{"compound": "CH2C(O)CHC(C)O + O → CHC(O)CHC(C)O + OH reaction with all species adsorbed on Rh(211)", "method": "harmonic transition-state theory on RPBE//rev-vdW-DF2", "log10 k_fwd (s⁻¹ per site, unit coverages) at 200 °C": -6.7, "log10 k_fwd (s⁻¹ per site, unit coverages) at 300 °C": -3.3, "log10 k_fwd (s⁻¹ per site, unit coverages) at 400 °C": -0.8, "log10 of the site-normalized backward rate constant in s⁻¹ at unit coverages, 300 °C": -1.4}
{"compound": "reaction Mo(N(CH3)2)(NH2)* → Mo(HN(CH3)2)(NH)* on Mo/N-terminated β-Mo2N(001)", "method": "harmonic transition-state theory on optB88-vdW//rev-vdW-DF2", "remark": "the same calculation in rev-vdW-DF2 missed its lab check on barriers", "200 °C forward rate constant, log10(k/s⁻¹)": -7.2, "300 °C forward rate constant, log10(k/s⁻¹)": -3.5, "400 °C forward rate constant, log10(k/s⁻¹)": -0.8, "log10 of the reverse rate coefficient in s⁻¹ at 300 °C": 3.9}
{"compound": "elementary step CH3CHNCH3* → CH3CNCH3* + H* at the Al/Sc-terminated (111) surface of Al3Sc", "method": "harmonic transition-state theory on r2SCAN+rVV10//rev-vdW-DF2", "remark": "the same calculation in rev-vdW-DF2 missed its lab check on barriers", "200 °C forward rate constant, log10(k/s⁻¹)": 8.4, "300 °C forward rate constant, log10(k/s⁻¹)": 9.2, "400 °C forward rate constant, log10(k/s⁻¹)": 9.8, "log10 of the site-normalized backward rate constant in s⁻¹ at unit coverages, 300 °C": 7.6, "common logarithm of the reaction probability per molecule striking the surface from the gas at 300 °C": 0.0}
{"compound": "reaction AlH(N(CH3)3)* → AlH* + N(CH3)3* on Al-terminated γ-TiAl(110)", "method": "harmonic transition-state theory on optB88-vdW//rev-vdW-DF2", "remark": "the same calculation in rev-vdW-DF2 missed its lab check on barriers", "200 °C forward rate constant, log10(k/s⁻¹)": 10.0, "300 °C forward rate constant, log10(k/s⁻¹)": 10.6, "400 °C forward rate constant, log10(k/s⁻¹)": 11.1, "log10 of the site-normalized backward rate constant in s⁻¹ at unit coverages, 300 °C": 7.5}
{"compound": "elementary step SiH2Cl* → SiHCl* + H* at the Co/Si-terminated (110) surface of CoSi2", "method": "harmonic transition-state theory on RPBE//rev-vdW-DF2", "200 °C forward rate constant, log10(k/s⁻¹)": 13.0, "300 °C forward rate constant, log10(k/s⁻¹)": 13.1, "400 °C forward rate constant, log10(k/s⁻¹)": 13.1, "log10 of the site-normalized backward rate constant in s⁻¹ at unit coverages, 300 °C": 13.0}
{"compound": "*CCHCHCHC(C)O → *CCHCHCC(C)O + *H over Ir(211)", "method": "harmonic transition-state theory on optB88-vdW//rev-vdW-DF2", "remark": "the same calculation in rev-vdW-DF2 missed its lab check on barriers", "200 °C forward rate constant, log10(k/s⁻¹)": 5.2, "300 °C forward rate constant, log10(k/s⁻¹)": 6.6, "400 °C forward rate constant, log10(k/s⁻¹)": 7.6, "log10 of the site-normalized backward rate constant in s⁻¹ at unit coverages, 300 °C": 4.7}
{"compound": "the reaction CH3C(C)CHC(C)CH3* → CH3C(C)CHC(C)CH2* + H* on Ru(0001) precovered with 3.9 O per nm²", "system": "1.02 nm² cell", "method": "harmonic transition-state theory on r2SCAN+rVV10//rev-vdW-DF2", "remark": "the same calculation in rev-vdW-DF2 missed its lab check on clean surfaces' barriers; the layer rearranges into a higher form than its reference, and a lower one may exist", "200 °C forward rate constant, log10(k/s⁻¹)": 2.3, "300 °C forward rate constant, log10(k/s⁻¹)": 4.1, "400 °C forward rate constant, log10(k/s⁻¹)": 5.4, "log10 of the site-normalized backward rate constant in s⁻¹ at unit coverages, 300 °C": 7.5}
{"compound": "reaction RhCl(CO)2* + Si* → Rh(CO)2* + SiCl* on Si-terminated MnP-type RhSi(011) (axes b < a < c)", "method": "harmonic transition-state theory on r2SCAN+rVV10//rev-vdW-DF2", "remark": "the same calculation in rev-vdW-DF2 missed its lab check on barriers", "log10 k_fwd (s⁻¹ per site, unit coverages) at 200 °C": 4.0, "log10 k_fwd (s⁻¹ per site, unit coverages) at 300 °C": 5.7, "log10 k_fwd (s⁻¹ per site, unit coverages) at 400 °C": 6.9, "log10 of the site-normalized backward rate constant in s⁻¹ at unit coverages, 300 °C": 2.0}
{"compound": "the reaction MoO(CH3)Cl* → MoO(CH3)* + Cl* on Mo(110)", "method": "harmonic transition-state theory on r2SCAN+rVV10//rev-vdW-DF2", "remark": "the same calculation in rev-vdW-DF2 missed its lab check on barriers", "200 °C forward rate constant, log10(k/s⁻¹)": 10.7, "300 °C forward rate constant, log10(k/s⁻¹)": 11.2, "400 °C forward rate constant, log10(k/s⁻¹)": 11.5, "log10 of the site-normalized backward rate constant in s⁻¹ at unit coverages, 300 °C": 6.8}
{"compound": "elementary step Ru(OH)* + H* → Ru* + H2O* on RuAl(100) with Al termination", "method": "harmonic transition-state theory on RPBE//rev-vdW-DF2", "remark": "a lower path, on which other bonds change too, may exist", "log10 k_fwd (s⁻¹ per site, unit coverages) at 200 °C": -2.9, "log10 k_fwd (s⁻¹ per site, unit coverages) at 300 °C": -0.3, "log10 k_fwd (s⁻¹ per site, unit coverages) at 400 °C": 1.5, "log10 of the site-normalized backward rate constant in s⁻¹ at unit coverages, 300 °C": 6.4}
{"compound": "elementary step CH2C* → CH2* + C* on Al-terminated θ-phase CuAl2(001)", "method": "harmonic transition-state theory on RPBE//rev-vdW-DF2", "200 °C forward rate constant, log10(k/s⁻¹)": -5.1, "300 °C forward rate constant, log10(k/s⁻¹)": -2.0, "400 °C forward rate constant, log10(k/s⁻¹)": 0.3, "log10 of the site-normalized backward rate constant in s⁻¹ at unit coverages, 300 °C": -3.7}
{"compound": "the reaction NH* → H* + N* on Si/Ti-terminated C54-TiSi2(131) (axes a < b < c)", "method": "harmonic transition-state theory on r2SCAN+rVV10//rev-vdW-DF2", "remark": "the same calculation in rev-vdW-DF2 missed its lab check on barriers", "200 °C forward rate constant, log10(k/s⁻¹)": -4.0, "300 °C forward rate constant, log10(k/s⁻¹)": -1.0, "400 °C forward rate constant, log10(k/s⁻¹)": 1.1, "log10 of the site-normalized backward rate constant in s⁻¹ at unit coverages, 300 °C": 0.8}
{"compound": "reaction Ni(acac)2* → Ni(acac)* + acac* on Ni/Si-terminated NiSi(111) precovered with 1.3 acac per nm²", "system": "1.54 nm² cell, acac: acetylacetonate", "method": "harmonic transition-state theory on RPBE//rev-vdW-DF2", "remark": "the saddle has no imaginary mode on a rigid slab; may be too fast, as any rise to the separated fragments isn't counted; DFT didn't follow the whole path; the reactant is unbound in this method, so this means little", "200 °C forward rate constant, log10(k/s⁻¹)": 11.4, "300 °C forward rate constant, log10(k/s⁻¹)": 11.5, "400 °C forward rate constant, log10(k/s⁻¹)": 11.6}
{"compound": "elementary step C2H5* → CH3CH* + H* at the Al/Rh-terminated (110) surface of RhAl", "method": "harmonic transition-state theory on rev-vdW-DF2", "remark": "this method missed its lab check on barriers", "200 °C forward rate constant, log10(k/s⁻¹)": 7.9, "300 °C forward rate constant, log10(k/s⁻¹)": 8.7, "400 °C forward rate constant, log10(k/s⁻¹)": 9.2, "log10 of the site-normalized backward rate constant in s⁻¹ at unit coverages, 300 °C": 9.0}
{"compound": "elementary step CH3NCH* → CH3N* + CH* on CoAl(110) with mixed Al/Co termination", "method": "harmonic transition-state theory on r2SCAN+rVV10//rev-vdW-DF2", "remark": "the same calculation in rev-vdW-DF2 missed its lab check on barriers; the slab's lower magnetic state isn't used", "200 °C forward rate constant, log10(k/s⁻¹)": 2.0, "300 °C forward rate constant, log10(k/s⁻¹)": 4.0, "400 °C forward rate constant, log10(k/s⁻¹)": 5.4, "log10 of the site-normalized backward rate constant in s⁻¹ at unit coverages, 300 °C": 1.4}
{"compound": "the reaction MoCl4* + SiH3* → MoCl3* + SiH3Cl* on Si-terminated tetragonal MoSi2(112)", "method": "harmonic transition-state theory on r2SCAN+rVV10//rev-vdW-DF2", "remark": "the same calculation in rev-vdW-DF2 missed its lab check on barriers; further bonds break past the saddle", "log10 k_fwd (s⁻¹ per site, unit coverages) at 200 °C": 3.9, "log10 k_fwd (s⁻¹ per site, unit coverages) at 300 °C": 5.1, "log10 k_fwd (s⁻¹ per site, unit coverages) at 400 °C": 6.0, "log10 of the site-normalized backward rate constant in s⁻¹ at unit coverages, 300 °C": -2.4}